Computed values

* NbReSSe$_{3}$ (#156): LDA D(E) averaged from about 0.2 eV below to about 0.2 eV above E$_{F}$ 0.750 states/eV per atom, largest atomic spin magnetic moment 0.000 μB
* ZrMo$_{2}$N (#129): vdW-DF2 D(E) averaged from about 0.2 eV below to about 0.2 eV above E$_{F}$ 0.554 states/eV per atom
* Ga3AlN2As2 (Fmm2): r2SCAN D(E) averaged from about 0.2 eV below to about 0.2 eV above E$_{F}$ 0.127 states/eV per atom
* CaNiSi$_{2}$ (#166): r2SCAN D(E) averaged from about 0.2 eV below to about 0.2 eV above E$_{F}$ 0.279 states/eV per atom, average electron speed at the Fermi level 7.121 10⁵ m/s, Drude ħω_p (rms average over x, y and z) 4.858 eV, basal-plane Drude plasma energy ħω_p 5.326 eV, c-axis Drude plasma frequency 3.751 eV, direction-averaged ρλ 16.09 10⁻¹⁶ Ω m²